Simulation summary

NbAu2 (P6/mmm, hexagonal), antimony substituting for niobium, 16.7% Sb-doped; DFT-HSE06; N(E) within ~0.4 eV of EF: 0.360 states/eV per atom
ZrTi2N (Cmmm, orthorhombic), neutral native zirconium interstitial, simulation box of 36 atoms; DFT (LDA); N(E) within ~0.4 eV of EF: 0.656 states/eV per atom
Cu2Sb2S5, tin substituting for antimony in a sheet, site fraction 1/8; DFT-PBEsol; N(E) within ~0.4 eV of EF: 0.493 states/eV per atom
Ti3RuCoCu (P4mm); DFT-PBEsol; N(E) within ~0.4 eV of EF: 0.931 states/eV per atom
Ca2Pt4CuGe3 (P-4m2), neutral Ca vacancy, 30-atom cell; DFT-HSE06; N(E) within ~0.4 eV of EF: 0.390 states/eV per atom
Sc3Ru2Pt (P-3m1, trigonal), neutral antisite ruthenium on the scandium sublattice (next to 4 Pt and 4 Ru), simulation box of 36 atoms; r2SCAN+SOC; N(E) within ~0.4 eV of EF: 0.435 states/eV per atom
Hf6ZrCN6 (Cm, monoclinic), phosphorus substituting for nitrogen (site 2 of 6), site fraction 1/18; DFT-PBEsol; N(E) within ~0.4 eV of EF: 0.281 states/eV per atom
LaCu2Al3 (P6/mmm, hexagonal), cobalt substituting for copper, site fraction 1/18; r2SCAN+rVV10; N(E) within ~0.4 eV of EF: 0.321 states/eV per atom
CaNi4AsP2 (P4/mmm, tetragonal), sulfur substituting for phosphorus, site fraction 1/8; DFT-r2SCAN; N(E) within ~0.4 eV of EF: 0.604 states/eV per atom
Ba2Sr2Cu (P4/mmm, tetragonal); r2SCAN+rVV10; N(E) within ~0.4 eV of EF: 1.039 states/eV per atom
Zr2AlN (R-3m); r2SCAN+SOC; N(E) within ~0.4 eV of EF: 0.375 states/eV per atom
PdSe2 (Pa-3), Re substituting for Pd, 1 in 8; r2SCAN+SOC; N(E) within ~0.4 eV of EF: 0.540 states/eV per atom